| Compound | Space group | System | Theory | Remark | Surface formation energy [J m⁻²] |
|---|---|---|---|---|---|
| tetragonal BaPt4In6(001) slab | I-42m, no. 121 | 14.9 Å thick film | DFT-r2SCAN | - | 1.1 |
| orthorhombic SrO2(100) slab | Immm, no. 71 | 14.7 Å thick film | SevenNet-0 (machine-learned potential) | - | 0.7 |
| hexagonal Y2ScGa6(10-10) slab | P6/mmm, no. 191 | 12.7 Å thick film | HISS | doubtful: it includes the strain energy of another functional's geometry | 1.2 |
| MgAgBi | F-43m | (110) surface, 7.0 Å film | r2SCAN+SOC | doubtful: it includes the strain energy of another functional's geometry | 0.6 |
| tetragonal BeCu2Br4(100) slab | I-42m, no. 121 | 11.2 Å thick film | r2SCAN+SOC | doubtful: it includes the strain energy of another functional's geometry | 0.1 |
| orthorhombic MoPt2(001) slab | Immm, no. 71 | 16.5 Å thick film | DFT-PBEsol | - | 2.7 |
| Ni3Cu4 | C2/m | (100) surface, 5.4 Å film | DFT-PBEsol | - | 2.4 |
| orthorhombic Ca6AgGa5(100) slab | Cmmm, no. 65 | 7.7 Å thick film | DFT-HSE06 | doubtful: it includes the strain energy of another functional's geometry | 0.7 |
| Au3AgIn5 | I-4m2 | (100) surface, 9.2 Å film | DFT-HSE06 | doubtful: it includes the strain energy of another functional's geometry | 0.7 |
| monoclinic MgHf2S4(001) slab | C2/m, no. 12 | 11.0 Å thick film | BLYP | doubtful: it includes the strain energy of another functional's geometry | 1.4 |
| TiAl | I41/amd | (001) surface, 6.6 Å film | DFT-r2SCAN | - | 1.8 |
| rhombohedral Eu2PBr(11-20) slab | R-3m, no. 166 | 8.4 Å thick film | PET-OMat-S (machine-learned potential) | - | 0.6 |
| monoclinic Ag2Al(001) slab | C2/c, no. 15 | 9.2 Å thick film | EAM (force field) | - | 1.0 |
| orthorhombic Sr2OTe(110) slab | Cmcm, no. 63 | 12.2 Å thick film | MS-B86bl | doubtful: it includes the strain energy of another functional's geometry | 0.6 |
| Ta3Mn | P4/mmm | (110) surface, 4.4 Å film | DFT-PBEsol | - | 2.8 |
| monoclinic Pd5Al2(001) slab | C2/c, no. 15 | 10.7 Å thick film | PET-MAD-S 1.6 (machine-learned potential) | - | 1.7 |